Crystal & Space group & Method & Calculated electronic band gap [eV] \\
\hline
monoclinic ordered Cs₀.₅K₁.₅AgAs & #6 & r2SCAN+rVV10 & 1.3 \\
monoclinic Ba₂CuAuN & #11 & DFT-HSE06 & 0.0 \\